DFT results

With HSE06, we obtain for triclinic GaY3Se4S2 (P1) a theoretical smallest direct gap of 2.567 eV.